r2SCAN + spin-orbit coupling predicts that free carriers (electrons) in Ba1 La2 O5 Zn1 (space group I4/mcm) has a thermoelectric power at 900 K and a carrier density of 1e+18 cm⁻³ of -640 uV/K, a thermoelectric power at 900 K and a carrier density of 1e+19 cm⁻³ of -442 uV/K, a thermoelectric power at 900 K and a carrier density of 1e+20 cm⁻³ of -248 uV/K and a thermoelectric power at 900 K and a carrier density of 1e+21 cm⁻³ of -82 uV/K. DFT (r2SCAN) gives Mg3 O8 Ta2 (space group C2/c) a lattice vibrational free energy at 50 K of 73 meV atom⁻¹, a lattice vibrational free energy at 100 K of 71 meV atom⁻¹, a lattice vibrational free energy at 200 K of 63 meV atom⁻¹, a lattice vibrational free energy at 298 K of 48 meV atom⁻¹, a lattice vibrational free energy at 600 K of -33 meV atom⁻¹ and a lattice vibrational free energy at 1000 K of -195 meV atom⁻¹. hybrid DFT (HSE06) gives Fe1 Nb2 Ni1 Sn2 (space group I-42d) a high-frequency dielectric constant of 22.8, a n of 4.78, an optical birefringence of 0.046, a below-bandgap Fresnel reflectance of 0.427 and an electronic polarizability volume of 22.1 Å³ per formula unit. DFT (r2SCAN) gives Cu2 O4 Zn1 (space group Fd-3m) (at 300 K) a Λ_median of heat-carrying phonons of 180 nm, a κ-weighted median phonon speed of 3.4 km/s and a median τph (heat carriers) of 44 ps. PBEsol + spin-orbit coupling gives Sb3 Zn1 Zr5 (space group P63/mcm) an electrical resistivity at 300 K of 51.0 uOhm cm. r2SCAN + spin-orbit coupling gives free carriers (electrons) in Ruddlesden-Popper Sr2HfO4 a thermoelectric power at 900 K and a carrier density of 1e+18 cm⁻³ of -621 uV/K, a thermoelectric power at 900 K and a carrier density of 1e+19 cm⁻³ of -423 uV/K, a thermoelectric power at 900 K and a carrier density of 1e+20 cm⁻³ of -226 uV/K and a thermoelectric power at 900 K and a carrier density of 1e+21 cm⁻³ of -66 uV/K. HSE06 + spin-orbit coupling predicts that free carriers (electrons) in Ir1 P1 Sr1 (space group P213) has a thermoelectric power at 900 K and a carrier density of 1e+18 cm⁻³ of 11 uV/K, a thermoelectric power at 900 K and a carrier density of 1e+19 cm⁻³ of 11 uV/K, a thermoelectric power at 900 K and a carrier density of 1e+20 cm⁻³ of 11 uV/K and a thermoelectric power at 900 K and a carrier density of 1e+21 cm⁻³ of 8 uV/K. r2SCAN and r2SCAN+rVV10 predicts that Al1 Ca1 Ga1 Se4 (space group P4/nbm) has a high-frequency dielectric constant of 5.80, an ε_ionic of 5.19, a n of 2.41, an optical birefringence of 0.208, a below-bandgap Fresnel reflectance of 0.171 and an electronic polarizability volume of 25.4 Å³ per formula unit. hybrid DFT (HSE06) gives F2 I1 K1 O2 (space group Pca21) a high-frequency dielectric constant of 2.50, a n of 1.58, an optical birefringence of 0.049, a below-bandgap Fresnel reflectance of 0.051 and an electronic polarizability volume of 8.33 Å³ per formula unit. When F2 I1 K1 O2 (Pca21) is measured, the refractive index is 1.597 (at 1064 nm, greatest principal value). DFT (r2SCAN) gives Ti2GaN MAX phase an average linear coefficient of thermal expansion (CTE) at 100 K of 3.7 10⁻⁶/K, an average linear coefficient of thermal expansion (CTE) at 200 K of 6.7 10⁻⁶/K, an average linear coefficient of thermal expansion (CTE) at 300 K of 8.0 10⁻⁶/K, an average linear coefficient of thermal expansion (CTE) at 400 K of 8.7 10⁻⁶/K, an average linear coefficient of thermal expansion (CTE) at 500 K of 9.1 10⁻⁶/K and an average linear coefficient of thermal expansion (CTE) at 700 K of 9.5 10⁻⁶/K. r2SCAN + spin-orbit coupling predicts that Cu1 O6 Y3 (space group P-1) (remark: The undoped crystal's own electrons and holes change the coefficient by 10 μV/K or more up to 10¹⁸ per cm³ at 900 K, and the second set's often at heavier doping and lower temperature too. Those values hang on the gap, and on giving electrons and holes the same relaxation time. r2SCAN usually makes a gap too narrow. HSE06 gives these bands a gap of 2.26 eV) has a thermopower S (undoped, T = 600 K) of 188 uV/K and a thermopower S (undoped, T = 900 K) of 105 uV/K. DFT (r2SCAN) predicts that F4 Mo1 Na2 O2 (space group P21/c) has an average phonon frequency of the Na atoms of 189 1/cm, an average phonon frequency of the Mo atoms of 282 1/cm, an average phonon frequency of the O atoms of 442 1/cm and an average phonon frequency of the F atoms of 293 1/cm.